When an In atom (neighbours O at 2.08, 2.21, 2.24 and 2.27 Å; H at 1.79 Å; nearest metal In at 3.31 Å; 1.79 Å from the defect) at an O vacancy holding one H (charge +1; as H on metal; the missing O was bonded to 3 In and 1 Zn; nearest metals In at 2.0 Å, Zn at 2.3 Å, In at 2.4 Å, In at 2.5 Å and Zn at 2.8 Å) in amorphous In-Ga-Zn-O (In:Ga:Zn = 2:1:3) is calculated with HSE06 ΔSCF on r2SCAN geometries (remark: not checked against measurements; a learned potential made the glass; without the cell's charged background, about 0.2 eV higher per unit of positive charge), the E_B(In 3d) − ⟨E_B(In 3d, defect-free film)⟩ is 0.37 eV.
When Zr(Al) in wurtzite AlN (space group No. 186) (charge 0, spin 1/2, about Cs symmetry, nucleus: N with 3 Al at 1.85 to 1.87 Å and 1 Zr at 2.13 Å, 2.13 Å from the atom with the most spin) is calculated with HSE, the ¹⁴N isotropic hyperfine coupling constant is -0.48 MHz, the ¹⁴N anisotropic hyperfine constant b (A∥ = a + 2b) is 2.11 MHz, the ∫(ρ↑ − ρ↓) dV over the atom's Voronoi cell is 0.054 electrons and the l = 1 component of the spin population in the atom's PAW sphere is 0.012 electrons.
We ran r2SCAN+rVV10 on rev-vdW-DF2 geometries on an ordered monolayer of the phosphonic acid C12H24F3O3P (R-PO(OH)2 → RPO3H* + H*, R = 12,12,12-trifluorododecyl, H* on a surface anion) on bare monoclinic ZrO2(-111) substrate (4.51 molecules per nm², 2 per cell) (remark: not checked against measurements; a proton has passed between the heads, so the equation gives their average form) and found that its SAM formation energy per molecule vs the unfunctionalized surface and gas-phase precursor (negative if exothermic) is -3.65 eV.
We ran transition-state theory with Eckart tunneling on ωB97M-V//ωB97X-D3(BJ) on the insertion TiI4(g) + GeH2(g) → Ti(GeH2I)I3(g) (remark: this method missed its lab check on rates; in ωB97M-V at 300 °C it's limited by collisions, so only an upper bound; overstated, as the saddle lies below the reactants; may be far slower at low pressure) and found that its log10 of the per-collision reaction probability at 100 °C in the high-pressure limit is 0.0, its log10 of the per-collision reaction probability at 200 °C in the high-pressure limit is 0.0, its log10 of the per-collision reaction probability at 300 °C in the high-pressure limit is 0.0 and its log10 of the per-collision reaction probability at 400 °C in the high-pressure limit is 0.0.